Calculated properties

* Hg$_2$Cd$_3$TeS$_4$ (I$\bar{4}$m2), neutral cadmium vacancy (V$_\text{Cd}$): r2SCAN+rVV10 change of the net moment by a vacancy 0.12 μB